ZrSiC2 (space group R3m)
functional: GGA-PBEsol
E_form: 0.02 eV/atom

LiPt5 (space group P6/mmm)
functional: PET-OMAD-S (machine-learned potential)
E_form: -0.07 eV/atom

WZrC2 (space group P-6m2)
functional: SCAN
remark: doubtful: it includes the strain energy of another functional's geometry
E_form: -0.42 eV/atom

AlCo2Ta (space group P4/mmm)
functional: MACE-MPA-0 (machine-learned potential)
remark: doubtful: it relaxed to a cell whose proportions differ from the given one's by over 8%
E_form: -0.40 eV/atom

Pd3Mo (space group I4/mmm)
functional: PET-MAD-S 1.6 (machine-learned potential)
E_form: -0.02 eV/atom

In3STe2 (space group P-3m1)
functional: PET-OMAD-S (machine-learned potential)
E_form: -0.33 eV/atom

ZrTi2HfN4 (space group P4mm)
functional: GGA-PBE
E_form: -1.71 eV/atom

AgPN2 (space group I-42d)
functional: PET-MAD-S 1.6 (machine-learned potential)
E_form: -0.20 eV/atom